First-principles data

When O vacancy with added F near the amorphous Al2O3/amorphous In3GaZn2O8 interface (2.6 Å into the a-In3GaZn2O8 from interface 1) is calculated with HISS (remark: one site in one model; the defect moves or rebonds away from this site; a lower structure may be missing; not checked against measurements), the binding energy (positive if bound) relative to a free F atom (Fermi level at the VBM of amorphous In3GaZn2O8) is 2.56 eV and the binding energy (positive if bound) relative to a free F atom (Fermi level at mid-gap of amorphous In3GaZn2O8) is 4.15 eV.